gaseous SnCl2(OEt), name: dichloro(ethoxo)tin; binary-encounter-Bethe (BEB) theory on Hartree-Fock orbitals with an ωB97M-V threshold (remark: not checked against measurements); electron-impact total ionization cross section (TICS) at 10 eV 0.0841 Å²; electron-impact total ionization cross section (TICS) at 12 eV 0.282 Å²; electron-impact total ionization cross section (TICS) at 15 eV 1.70 Å²; electron-impact total ionization cross section (TICS) at 20 eV 5.34 Å²; electron-impact total ionization cross section (TICS) at 30 eV 10.6 Å²; electron-impact total ionization cross section (TICS) at 50 eV 14.9 Å²